We ran r²SCAN on PuCsSbO₆ (space group Imma) and found that its largest spin magnetic moment in an atom-centered sphere is 2.04 μB, its mean spin splitting ⟨ΔE_s⟩ of the filled bands (topmost 1 eV) is 0.019 eV, its mean spin-splitting energy over the first 1 eV of the unoccupied bands is 0.014 eV and its energy of the lowest competing magnetic order relative to the lowest altermagnetic order is 1.2 meV per magnetic atom.